Calculated properties

Fe diffusion along the Σ7 (321)[-111] symmetric tilt grain boundary in fcc Al by RPBE (remark: the same calculation in r2SCAN missed its lab check; metastable, as the host can rebuild around the defect) → energy of the pair of substitutional Fe and a vacancy on Al sites above the most stable state of Fe there 0.56 eV
zircon-type HfSiO4, interstitial Sb diffusion, path: the lowest for long-range travel along one line, charge +3 by HSE06 hybrid DFT (remark: a rival form or path lies close; not checked against measurements) → lowest principal value of the saddle's elastic dipole less the ground state's orientation average (positive if it expands the crystal) -6.7 eV, middle principal value of the saddle's elastic dipole less the ground state's orientation average (positive if it expands the crystal) -5.5 eV, highest principal value of the saddle's elastic dipole less the ground state's orientation average (positive if it expands the crystal) 0.8 eV
gaseous TiH(vinyl)3, name: hydridotrivinyltitanium by ωB97M-V without VV10//ωB97X-D3(BJ) (remark: not checked against measurements) → mean static electronic polarizability 16.5 Å³
a-GaZnO (Ga:Zn = 5:1), O atom (neighbours Ga at 1.77 Å (which has 4 O), Ga at 1.78 Å (4 O); 2.84 Å from the defect) at an O vacancy (charge +2; the missing O was bonded to 3 Ga; nearest metals Ga at 2.2 Å, Ga at 2.4 Å, Ga at 2.5 Å, Ga at 2.5 Å and Ga at 2.8 Å) by r2SCAN with a full core hole (remark: such values missed their lab check; a learned potential made the glass; includes a lasting rearrangement of the glass) → shift of the onset of the O K-edge absorption (relative to the same atom without the defect) -1.37 eV, shift of the centroid of the O K-edge absorption (relative to the same atom without the defect) 0.01 eV